Calculated properties

Crystal  System  Theory  Remark  ⁶⁷Zn quadrupole coupling C_Q (eQV_zz/h) [MHz]  Electric field gradient asymmetry parameter
amorphous In-Ga-Zn oxide (In:Ga:Zn = 2:3:1)  Zn atom (neighbours O at 1.96, 1.97 and 2.06 Å; H at 1.82 Å; nearest metal Ga at 2.97 Å; 1.82 Å from the defect) at an O vacancy with one H 2.5 Å away (charge -1; as H on metal; the missing O was bonded to 2 In, 1 Ga and 1 Zn; the metals nearest to the vacant site are In at 1.6 Å, Ga at 1.7 Å, Zn at 2.3 Å, In at 2.6 Å and In at 3.5 Å)  HSE06 on r2SCAN geometries  such values missed their lab check; a learned potential made the glass; metals trap two of the electrons, and in HSE06 such forms are almost never as stable as charge +1  49.1  0.43